First-principles data

* BiICl2 (C2/m): the RPA on parting layers (on PBEsol's orbitals, with r2SCAN+rVV10's spacing and relaxation) RPA interlayer binding energy 10.2 meV/Å^2
* Mg3NiO4 (Pm-3m), ion: O, by: vacancy, directions: 3: a search for hops corrected in HSE06 (with a learned potential, which alone relaxed some or all structures) (remark: here with no correction for the supercell's size) HSE06 hybrid-functional 3D percolation barrier for oxygen vacancy hopping 2.31 eV
* Li24Nb7SbO32 (R3m): hybrid DFT (HSE06) calculated energy band gap 5.7 eV
* Na2Ba2FeTi3Si4O18 (P1): r2SCAN+U formation enthalpy -3.1 eV/atom
* Zn15PdO16 (Cm): r2SCANh (remark: the magnetic order is undecided) maximum on-site magnetic moment 1.18 μ_B, μ_0M 0.06 T
* TiAl31Bi16Sb16 (C2): HSEsol average volume per atom 30 Å^3/atom
* Ho5Co2Bi (I4/mcm): r2SCAN+rVV10 area fraction of {001} facets in the Wulff shape 21.3 %
* inverse Heusler Fe2CoSi (F-43m): the study of a magnetic slab (r2SCAN) increase in the most magnetic element's local moment at the surface 0.61 μ_B
* NaSc3Se4 (P6_3/mmc): r2SCAN+rVV10 calculated density 4.58 g/cm³, E_hull (compound itself excluded from the hull) 25 meV atom⁻¹, E_coh 4.90 eV/atom, total DOS at the Fermi energy 0.45 per eV per atom
* CsDyHgTe3(100) slab (Cmcm), against: water: band alignment (HSE06, as a correction to r2SCAN+rVV10) (remark: a learned potential puts a cut that couldn't be used 0.06 J/m² lower) HSE06 driving force for photocatalytic H₂ evolution at pH 7 1.18 eV, depth of the valence band edge below the water oxidation level at pH 7 with the HSE06 hybrid functional -0.72 eV, lower of the HSE06 driving forces for hydrogen and oxygen evolution at pH 7 -0.72 eV
* Nd5AlTe4 (I4/m): r2SCAN+rVV10 (remark: 4f levels left out) calculated energy band gap 0.0 eV
* SrCaSmBiO6 (P-1), U: 5, valence: 3: r2SCAN+U, with Sm³⁺ and U = 5 eV position of the highest occupied 4f level (r2SCAN+U) -2.4 eV, lowest-lying empty 4f level position calculated with r2SCAN + Hubbard U 3.7 eV